Calculated properties

B3LYP-D4/C-PCM with 12 explicit outer waters gives the [Co(C$_{3}$H$_{4}$N$_{2}$)(H$_{2}$O)$_{5}$]2+ cation in aqueous media (octahedral, quartet, ligand bound by 1 ring N, protonated at ring N; ligand, in any protonation state: imidazole) a d$_{av}$(Co–N_ring) of 2.089 angstrom, a mean bond length ⟨Co–O$_{w}$⟩ of 2.158 angstrom, a number of H-bonds donated to outer-shell waters of 10 and a count of accepted hydrogen bonds from outer-sphere water of 4.